Pb₂TaTiO₆ [#225]
functional: MACE-MPA-0 (machine-learned potential)
formation energy: -2.35 eV per atom